r2SCAN+rVV10 gives Mo2SnS5Se in Cm, #8 ((001) plane strained biaxially by -3%) a longest Mo–X distance (X = first-shell neighbor) of 2.784 Å and a strain perpendicular to the (001) plane of 1.988 %.
r2SCAN gives WMoGe4 in Cmmm, #65 (external pressure of 3 GPa) a longest Mo–X distance (X = first-shell neighbor) of 2.748 Å and a relative volume change of -1.569 %.